Calculated properties

With RPBE molecular dynamics, we obtain for one impact of a neutral 25 eV Kr atom on slab of Si0.5Ge0.5(100)-(2×1) with one Cl at each end of every surface dimer (along the normal, straight-in line passing 0.53 Å from Cl (z = +2.0 Å) and 1.22 Å from Ge (z = 0), z from the top, slab at 0 K) (remark: not checked against measurements; one trajectory, not a mean) a max. Kr depth relative to the highest host atom (positive below, negative above) of -2.52 Å and a largest energy transferred to a single slab atom of 14.13 eV. With r2SCAN+rVV10 + transition-state theory with a kT/h prefactor, we obtain for an O vacancy near the interface of amorphous Al2O3 on monolayer WSe2 (1.7 Å into the amorphous Al2O3 from interface 1, total charge 0, reaction: the O vacancy + H2 → 2 H on its cations) (remark: one path at one site in one model; may include a change elsewhere in the stack; not checked against measurements) an order of magnitude, log10(k/s⁻¹), of the forward rate with zero-point vibrational energy correction at 125 °C of 2.0, an order of magnitude, log10(k/s⁻¹), of the forward rate with zero-point vibrational energy correction at 400 °C of 6.7, a log10 of the backward rate constant in s⁻¹, including ZPE correction, at 125 °C of -8.5 and a log10 of the backward rate constant in s⁻¹, including ZPE correction, at 400 °C of 0.5. With LAK on r2SCAN geometries, we obtain for an O atom (bonded to 1 In and 2 Ga; to 1 In and 3 Ga without the defect; 2.70 Å from the defect) at an O vacancy holding two H (charge 0; as two H on metals; the missing O was bonded to 3 Ga; nearest metals Ga at 2.0 Å, Ga at 2.1 Å, Ga at 2.5 Å, Ga at 3.4 Å and In at 3.5 Å) in a-In-Ga-O (cation ratio In:Ga = 1:5) (remark: such values missed their lab check; a learned potential made the glass) a C_Q(¹⁷O) of 5.73 MHz. Calculations on gaseous La(OEt)2 (name: diethoxolanthanum) with ωB97M-V//ωB97X-D3(BJ) (remark: not checked against measurements) yield an adiabatic electron affinity EA_ad of 0.63 eV. With r2SCAN ΔSCF on r2SCAN+rVV10 geometries, we obtain for a C atom (bonded to 3 H and N; 2.3 Å above the adsorbate-free surface's top heavy atom) of intact adsorbed HfCp(NMe2)3 on pristine (010) facet of β-phase Ga2O3 (adsorbate coverage of 0.73 per nm²) (remark: not checked against measurements; the surface is metastable, as it has a lower form; partly dissociated, with a bond stretched by over 18%; a bond of the surface opens) a binding-energy shift of the C 1s photoelectron line from that of C with 3 H and one N as bonded neighbours in the gaseous HfCp(NMe2)3 precursor of -0.25 eV, an initial-state contribution to the C 1s core-level shift relative to C bonded to 3 H and N in gas-phase HfCp(NMe2)3 of 0.83 eV and a screening part of the carbon 1s core-level shift measured from C with 3 H and one N as bonded neighbours in CpHf(NMe2)3 vapour of -1.08 eV. With r2SCAN+rVV10, we obtain for a 2-atom Nb cluster on graphene (lowest heaped or upright form) a minimum Nb-Nb interatomic distance in the cluster of 2.03 Å, a min. distance to a surface carbon atom of 2.52 Å, a Bader charge transfer from the cluster to the support (positive when the cluster loses electrons) of 0.54 e, a cluster net spin magnetic moment from Hirshfeld analysis of 2.1 μ_B and an E_adh (vs. isolated cluster at its as-adsorbed geometry, positive if bound) of 1.06 eV. Calculations on the Pt_Sn defect in cassiterite (SnO2) (most favourable atomic arrangement for each defect charge) with DD-r2SCAN (remark: not checked against measurements) yield a relaxation volume of the defect with charge 0 of -3.5 Å³, a rate of change of formation energy with (001) in-plane biaxial tensile strain at charge 0 of 73 meV/% and a strain derivative of the defect formation energy under uniaxial tension along [100], charge state 0 of 15 meV/%. With DD-PBE0 on HSE06 geometries, we obtain for Sc_Ga-Li_Ga in α-GaN (charge 0, spin 1, about Cs symmetry, nucleus: Ga with 4 N at 1.93 to 1.94 Å, 1.94 Å from the atom with the most spin, mean of 2 alike) a ⁶⁹Ga quadrupolar coupling constant C_Q of 12.4 MHz and a ∫(ρ↑ − ρ↓) dV over the atom's Voronoi cell of -0.006 electrons.